Crystal	Space group	System	Theory	Result
Ti3Au	Cmcm	-	optPBE-vdW	formation energy -0.26 eV/atom
NaLiIn2Te4	I-4	+1.5% shear strain between [001] and [100]	PET-OMAD-S (machine-learned potential)	energy relative to the unstrained cell 0.233 meV/atom; shear stress 0.128 GPa
GaIn2AsP2	I-4m2, No. 119	-	HSE06 hybrid DFT	theoretical band gap 1.18 eV
ordered Cu2SiS2Te0.5Se0.5	Cm, No. 8	-	r2SCAN meta-GGA	electron effective mass 0.31 m_e
TaAuAl	I4mm	-	rSCAN	density of states within about 0.2 eV of the Fermi level 0.515 states/eV per atom; mean Fermi velocity 4.241 10⁵ m/s
ordered K0.2Na0.8F	R-3m, No. 166	-	r2SCAN meta-GGA	formation energy -2.92 eV/atom
Zr2NbIr2 intermetallic	Immm, No. 71	-	PET-OMat-S (machine-learned potential)	shear modulus (Hill average) 50.50 GPa; Young's modulus (Hill average) 138.2 GPa; Poisson's ratio (Hill average) 0.369; longitudinal speed of sound in a polycrystal 4.628 km/s; transverse speed of sound in a polycrystal 2.110 km/s; elastic Debye temperature 263.9 K
Hf3SSe2Te3	P3m1	-4.5% biaxial strain in the (0001) plane, other dimensions held	r2SCAN meta-GGA	theoretical band gap 0.00 eV